Within SevenNet-0 (machine-learned potential), Nb5IrRh4 (P4/mmm) is found to have an atomic volume of 16.1 Å3/atom.
Within DFT (r2SCAN), rhombohedral Ag3Al4 (R-3m) is found to have an atomic volume of 16.4 Å3/atom.
Within SevenNet-0 (machine-learned potential), orthorhombic ScRu2As2 (Fmmm) is found to have an atomic volume of 16.9 Å3/atom.
In5PAs4 (I4/mmm) was studied in MACE-MPA-0 (machine-learned potential), where its atomic volume equals 22.9 Å3/atom.
Within SevenNet-0 (machine-learned potential), Ca3Hf2SnN6 (C2/m) is found to have an atomic volume of 13.3 Å3/atom.
Within MACE-MPA-0+D3(BJ) (machine-learned potential), monoclinic BaSrHfS4 (P2_1/m) is found to have an atomic volume of 28.4 Å3/atom.
Within DFT (r2SCAN), orthorhombic LaFe2PN (Cmcm) is found to have an atomic volume of 13.4 Å3/atom.
monoclinic Si2PN (P2/m) was studied in PET-MAD-S 1.6 (machine-learned potential), where its atomic volume equals 16.4 Å3/atom.